Compound	Symmetry	Method	Result
dolomite CaMg(CO3)2	R-3	r2SCAN	mean electron mass 2.00 electron masses
La3Ge6N11	P4bm	r2SCAN	volume 14.2 Å³ per atom
Pt4Zn5Ga2	P2/m	r2SCAN	nearest neighbours (Pt–Ga) 2.54 Å; nearest neighbours (Pt–Zn) 2.59 Å
Y3Cu2Al7	R-3m	r2SCAN	plasma frequency 3.77 eV; rms Fermi velocity 5.03 ×10⁵ m/s; resistivity times mean free path 18.9 ×10⁻¹⁶ Ω m²; lowest plasma frequency 3.38 eV; highest plasma frequency 3.95 eV; resistivity times mean free path along best axis 17.1 ×10⁻¹⁶ Ω m²
ordered La2AgGa0.5Al0.5	R-3m	r2SCAN	electrons per atom (filled shells, Ga 4s) 1.2; band centre from the Fermi level (filled shells, Ga 4s) -5.81 eV; electrons per atom (filled shells, Ga 4p) 2.3; band centre from the Fermi level (filled shells, Ga 4p) -1.15 eV; electrons per atom (filled shells, Al 3p) 2.3; band centre from the Fermi level (filled shells, Al 3p) -1.18 eV
C4H10N12O8	C2/c	r2SCAN+rVV10	nearest neighbours (H–O) 0.98 Å; nearest neighbours (H–N) 1.05 Å; nearest neighbours (C–H) 1.09 Å; nearest neighbours (O–N) 1.23 Å; nearest neighbours (N–N) 1.27 Å; nearest neighbours (C–N) 1.33 Å
Ag6MgBr8	Fm-3m	r2SCAN+rVV10	energy of formation -0.68 eV per atom
Mg2InCr3S8	R-3m	r2SCAN	electrons per atom (filled shells, In 5s) 0.9; band centre from the valence band top (filled shells, In 5s) -6.19 eV; electrons per atom (filled shells, In 5p) 1.6; electrons per atom (filled shells, Cr 3d) 4.6; band centre from the valence band top (filled shells, Cr 3d) -1.82 eV; electrons per atom (filled shells, S 3p) 4.9
GaTeSe2	Pm	r2SCAN+rVV10	mean electron mass 0.41 electron masses
C9H10N2	P2_1	r2SCAN+rVV10	electron mass (at 19° from the normal to the ab plane) 1.0 m_e; electron mass (along b) 1.7 m_e; electron mass (at 19° from a) 2.2 m_e
LiClF	P-1	r2SCAN+rVV10	quadrupole coupling size (Cl) 107 MHz; highest NQR line (Cl) 53.4 MHz; field gradient Vzz (F) 0.95 ×10²¹ V/m²; field gradient's asymmetry (F) 0.57
C15H17ClN2O	P-1	HSE06	theoretical least direct gap 2.36 eV; theoretical band gap with spin-orbit coupling 2.34 eV
LuFeO3 orthoferrite	-	r2SCAN	mean spins with what they induce (Fe) 4.73 μB
K2U2MoO10	P2_1/c	r2SCAN shifted to the HSE06 gap	refractive index at long wavelengths 1.87; electronic permittivity 3.50; refractive index at 589 nm 1.92; birefringence at long wavelengths 0.008; birefringence at 589 nm 0.027; Abbe number 24
K2Pu2F7	Cmmm	r2SCAN	magnetisation 0.62 T; spin polarisation at Fermi level 97 %
YAgAuZn	F-43m	r2SCAN	electrons per atom (filled shells, Zn 3d) 10; band centre from the Fermi level (filled shells, Zn 3d) -7.52 eV
La2Co2SnSi	P4mm	r2SCAN	net moment 0.48 μB per atom
La2Ir3AuSi4	P-4m2	r2SCAN	plasma frequency 4.16 eV; rms Fermi velocity 5.00 ×10⁵ m/s; resistivity times mean free path 14.8 ×10⁻¹⁶ Ω m²; lowest plasma frequency 2.00 eV; highest plasma frequency 4.89 eV; resistivity times mean free path along best axis 10.7 ×10⁻¹⁶ Ω m²
Li6Zn3(BO3)4	P-1	r2SCAN shifted to the HSE06 gap	refractive index at long wavelengths 1.62; electronic permittivity 2.62; refractive index at 589 nm 1.63; birefringence at long wavelengths 0.067; birefringence at 589 nm 0.070; Abbe number 63
Hf3Ga3Al	Cmcm	r2SCAN	electrons per atom (filled shells, Al 3p) 2.2; band centre from the Fermi level (filled shells, Al 3p) -3.68 eV
TaVSi4	P2	r2SCAN	mean Bader charge (Ta) 0.90 e; mean Bader charge (V) 0.93 e; mean Bader charge (Si) -0.46 e
TeSeO4	Cc	r2SCAN	mean Bader charge (Te) 2.53 e; mean Bader charge (Se) 2.10 e; mean Bader charge (O) -1.16 e
NiFe3Cr2(PO4)6	P1	r2SCAN+U	mean Bader charge (Ni) 1.62 e; mean Bader charge (Fe) 2.04 e; mean Bader charge (Cr) 2.01 e; mean Bader charge (P) 3.90 e; mean Bader charge (O) -1.46 e
Mg4NiRh3	R-3m	r2SCAN	elastic constant (C11) 215 GPa; elastic constant (C12) 79.8 GPa; elastic constant (C13) 67.7 GPa; elastic constant (C33) 228 GPa; elastic constant (C44) 54.2 GPa; elastic constant (C14) -16.8 GPa
Sc4HfSb5	Immm	r2SCAN+rVV10	mean Bader charge (Sc) 1.57 e; mean Bader charge (Hf) 1.60 e; mean Bader charge (Sb) -1.57 e
SrOs2P2	I4/mmm	r2SCAN	interband ε2 (0.5 eV) 8.3; interband ε2 (0.75 eV) 15; interband ε2 (1 eV) 16; interband ε2 (1.25 eV) 13; interband ε2 (1.5 eV) 14; interband ε2 (2 eV) 10
NiRh3Al4	P4/mmm	r2SCAN	unscreened plasma energy of free electrons 4.83 eV; least unscreened plasma energy over polarisations 4.17 eV; lowest plasmon 20.01 eV; plasmonic quality −ε1/ε2 at 633 nm 0.10; sunlight absorbed by an opaque piece 44 %; daylight through a 10 nm film 35 %
KCeO2	R-3m	r2SCAN+U	elastic constant (C11) 167 GPa; elastic constant (C12) 56.2 GPa; elastic constant (C13) 33.8 GPa; elastic constant (C33) 103 GPa; elastic constant (C44) 27.8 GPa; elastic constant (C14) 0.6 GPa
Ba6Ag3O	Cmc21	r2SCAN	energy of formation -0.68 eV per atom
Ag6InGa5	C2/m	r2SCAN	unscreened plasma energy of free electrons 8.12 eV; least unscreened plasma energy over polarisations 7.12 eV; lowest plasmon 10.28 eV; plasmonic quality −ε1/ε2 at 633 nm 1.5; sunlight absorbed by an opaque piece 18 %; daylight through a 10 nm film 20 %
ordered Ta0.5Nb0.5PtGa	Pm	r2SCAN shifted to the HSE06 gap	refractive index at long wavelengths 4.32; electronic permittivity 18.7; refractive index at 589 nm 5.48; birefringence at long wavelengths 0.002; birefringence at 589 nm 0.042; onset of direct absorption at 1 per μm 1.32 eV
copper(III) fluoride	Im-3	r2SCAN	bulk modulus 62 GPa